Q: What does MACE-MPA-0 (machine-learned potential) give for orthorhombic GeSn<sub>2</sub>SiO<sub>8</sub> (#44) (remark: doubtful: the cell and its end members may not have kept one structure)?
A: The alloy formation enthalpy from the Immm parent compounds GeSi<sub>3</sub>O<sub>8</sub> and GeSn<sub>3</sub>O<sub>8</sub> is 61.00 meV/atom.